- WAl<sub>3</sub> (001) surface (C2/m): PET-MAD, on structures that it relaxed and DFT didn't (remark: on (001), with the saddle 0.02 eV below the gas) energy barrier for dissociating gaseous CO on the surface from a machine learning force field (MLFF), with structures optimised by the same model 0.00 eV
- Sc<sub>2</sub>HfTiIr<sub>4</sub> (110) surface (Immm): PET-MAD, on structures that it relaxed and DFT didn't (remark: on the HfTiIr2 side of (110), with the saddle 1.10 eV below the gas) energy barrier for dissociating gaseous CO on the surface from a machine learning force field (MLFF), with structures optimised by the same model 0.00 eV